DFT results

| Compound | Symmetry | Case | Theory | Remark | Result |
|---|---|---|---|---|---|
| K<sub>4</sub>Br<sub>3</sub>Cl | Im-3m | - | GW (G₀W₀@PBE) | - | theoretical band gap E<sub>g</sub> 6.74 eV |
| fluorite-type cobalt disilicide | - | Ga atom occupying a Si lattice site, 1/16 substitution | LDA | doubtful: it includes the strain energy of another functional's geometry | ΔE<sub>sub</sub> 0.89 eV |